First-principles data

Task: estimate the r2SCAN result for RaRhCuH6 (Cmcm).
Answer: formation energy -0.33 eV/atom

Task: estimate the r2SCAN result for the hexagonal bismuth orthophosphate (11-20) surface (No. 152).
Answer: surface energy 0.68 J/m2

Task: estimate the r2SCAN+rVV10 result for AgGaGe2As4 (I-4).
Answer: shear modulus 35 GPa and Young's modulus 90 GPa

Task: estimate the r2SCAN result for PdGeTeO6 (P312).
Answer: density 6.50 g/cm³, energy above competing phases 30 meV/atom and cohesive energy 4.15 eV/atom

Task: estimate the r2SCAN result for CoGaB (C2/c).
Answer: density 7.27 g/cm³, energy above competing phases 175 meV/atom, cohesive energy 4.62 eV/atom and states at Fermi level 0.42 per eV per atom

Task: estimate the r2SCAN result for GdGaO2 (No. 26).
Answer: volume 15.1 Å³/atom

Task: estimate the r2SCAN+U result for CuMgO2 (No. 51).
Answer: magnetic moment 0.00 μB/atom

Task: estimate the r2SCAN+rVV10 result for MgRu3Sb3 (No. 187).
Answer: density 8.99 g/cm³, energy above competing phases 354 meV/atom, cohesive energy 4.25 eV/atom and states at Fermi level 0.56 per eV per atom

Q: What does r2SCAN give for Ti2Se (No. 129) (remark: the magnetic order is undecided)?
A: The largest atomic moment is 0.74 μB, the magnetisation is 0.21 T, the size of the spin polarisation at Fermi level is 14 % and the lead of parallel spins over the best other order is 0.0 meV per magnetic atom.

Task: estimate the r2SCAN result for TiSi (titanium monosilicide) (No. 63).
Answer: magnetic moment 0.00 μB/atom

Task: estimate the r2SCAN+rVV10 result for Cu2MgSiTe4 (No. 62).
Answer: calculated least direct gap 0.99 eV

Task: estimate the r2SCAN+rVV10 result for Ni2Cu3Bi3 (C2/m).
Answer: formation energy 0.04 eV/atom